Calculated properties

delta-MgB2H8, +1% biaxial strain in the (100) plane by GGA-PBEsol => calculated minimum direct energy gap 5.168 eV
MgBi2TiO6 [R-3], +1.5% biaxial strain in the (0001) plane, other dimensions held by GGA-PBEsol => calculated minimum direct energy gap 2.491 eV
monoclinic AlInScN3 [#8] by HSE => calculated minimum direct energy gap 2.993 eV
rhombohedral ZrLi8O6 [#148], at 9 GPa by LDA => calculated minimum direct energy gap 5.343 eV
cubic BiLi3, +2.4% biaxial strain in the (001) plane, other dimensions held by PBE0@PBE => calculated minimum direct energy gap 2.069 eV
orthorhombic GeSiO4 [#65], at 8 GPa by GW (G₀W₀@PBE) => calculated minimum direct energy gap 5.575 eV
KLaBiTaO6 [P4mm] by HSEsol => calculated minimum direct energy gap 2.805 eV
K2GeF6 [P-3m1], +1.5% uniaxial strain along [0001], other dimensions held by HSE06@PBE => calculated minimum direct energy gap 8.447 eV